Simulation summary

Within transition-state theory on ωB97M-V//r2SCAN+rVV10, (2,4-dimethylpentadienyl)(ethylcyclopentadienyl)ruthenium adsorbed on a full inhibitor layer of trimethoxy(propyl)silane (bound by Si(nPr)(OMe)3 + H* → SiC5H13O2* + CH4O; 2.8 per nm²), less one molecule per cell, on a-SiO2 with a surface OH coverage of 4.1 per nm² (lateral cell area: 1.45 nm²) (remark: not checked against measurements; one patch of a glass that a learned potential made; the slab has a lower form; with estimated vibrations) is found to have a Arrhenius activation energy of molecular desorption (250 °C) of 0.95 eV, a log10 of the rate constant of molecular desorption in s⁻¹ (150 °C) of 7.6, a log10 of the rate constant of molecular desorption in s⁻¹ (250 °C) of 9.8 and a log10 of the rate constant of molecular desorption in s⁻¹ (350 °C) of 11.2.